With LDA, we obtain for anti-aligned bilayer PtS2 under interlayer sliding (initial stacking AbC AcB, final stacking AbC BaC) (compressed along the stacking direction at 4 GPa, stacking written bottom first, anions in caps) (remark: not checked against measurements) a 2D elastic tensor component C11 of one layer of 89.9 N/m and a 2D elastic tensor component C12 of one layer of 24.9 N/m.